At the r²SCAN level, a (100)-oriented surface of Ra2MgF6 (space group I4/mmm, tetragonal) (8.2 Å film) shows a specific surface energy of 0.56 J/m².
According to MACE-MPA-0 (machine-learned potential), a (11-20)-oriented surface of Pd2In3 (space group P-3m1, trigonal) (6.8 Å film) has a specific surface energy of 0.71 J/m².